Simulation summary

Q: What does r2SCAN meta-GGA give for a (110)-oriented surface of orthorhombic Ge2N2O (space group Cmc2_1) (14.8 Å film)?
A: The E_vac − E_CBM is 4.2 eV.

Q: What does HSE06@PBE give for the (001) surface of CdSnO3 (space group C2/m) (7.0 Å film)?
A: The E_vac − E_CBM is 6.2 eV.

Q: What does r2SCAN meta-GGA give for a sheet of tin disulfide?
A: The E_vac − E_CBM is 5.1 eV.

Task: estimate the HSE06@PBE result for a (11-20)-oriented surface of hexagonal aluminum monoxycarbide (space group P-6m2) (3.4 Å film).
Answer: E_vac − E_CBM 3.0 eV